DFT results

1. α-Al2O3 in R-3c, vacancy of Al, charge +1, spin 1, about C1 symmetry: DD-PBE0 on HSE06 geometries (remark: the state is in doubt) total spin population on the Al atoms -0.03 electrons, total spin population on the O atoms 2.03 electrons
2. aluminum nitride, Al vacancy defect, q = -2, S = 1/2, approximate Cs symmetry: r2SCAN on HSE06 geometries total spin population on the Al atoms 0.00 electrons, total spin population on the N atoms 1.00 electrons